First-principles data

DFT-PBE predicts that the (010) surface plane of hafnium titanium niobium nitride (HfTiNbN3) [#44] (8.7 Å thick) (remark: doubtful) has a density of states within about 0.2 eV of the Fermi level of 0.447 states/eV per atom. DFT (LDA) predicts that a sheet of lead bromide (PbBr2) [#186] (1L) has an ionization potential of 7.0 eV. DFT-PBEsol gives the (110) surface of diaspore (HAlO2) [Pnma] (6.9 Å film) an ionization potential of 6.0 eV. DFT-r2SCAN predicts that the (100) In2NAs surface [#31] (3.9 Å thick) has a surface energy of 0.4 J/m2. rev-vdW-DF2 gives Y3TlZnAs3P [#160] a hole mass (harmonic mean over directions) of 0.804 m_e. WC gives a sheet of gold bromide (AuBr) an electron affinity of 3.3 eV. As measured, CuSe2 (phase not stated) has a formation enthalpy of -10.3 kcal/mol (298 K). PET-OMat-S (machine-learned potential) predicts that CuSe2 [Pa-3] has a formation energy of -0.1 eV/atom. RPBE gives the (010) surface plane of cobalt gold selenide (CoAuSe4) [#14] (9.0 Å thick) a work function of 4.8 eV.